First-principles data

formula  space group  functional  bulk modulus B0 [GPa]  experiment
rock-salt RbCl  Fm-3m  LDA  22  bulk modulus 16.33 GPa (rock salt, 300 K, adiabatic, from single-crystal elastic constants, resonance)
calcium platinum nitride CaPtN  P4_2/mmc, no. 131  PBEsol  118  -